| formula | case | theory | remark | result |
|---|---|---|---|---|
| amorphous GaZnO_x (Ga/Zn = 5/1) | O atom (bonded to 3 Ga at 1.83 to 1.88 Å), no defects, quench #4 | LAK on r2SCAN geometries | such values missed their lab check; a learned potential made the glass | ¹⁷O quadrupole coupling C_Q (eQV_zz/h) 5.06 MHz |
| AlH(CH$_{3}$)$_{2}$(ads) → Al(CH$_{3}$)$_{2}$(ads) + H(ads) on Al$_{3}$Ta(110) (Al termination, I precoverage 5.7 nm⁻²) | A = 1.4 nm² | RPBE//rev-vdW-DF2 | this method puts whole depositions too far uphill; an adsorbed state may be short-lived | reaction energy at infinite separation of the adsorbed species -0.92 eV |